Calculated properties

Task: estimate the optB88-vdW//rev-vdW-DF2 result for the dissociation of adsorbed SiIN(CH<sub>3</sub>)<sub>2</sub> into adsorbed N(CH<sub>3</sub>)<sub>2</sub> and SiI on the Si-terminated Mo<sub>5</sub>Si<sub>3</sub>(110) surface (remark: not checked against measurements).
Answer: reaction energy (each species adsorbed separately) -0.33 eV